{"compound": "the gas-phase dissociation Pd(OAc)2 → Pd(OAc) + OAc", "method": "ωB97M-V//ωB97X-D3(BJ)", "remark": "not checked against measurements", "bond dissociation energy at 0 K [eV]": 3.39}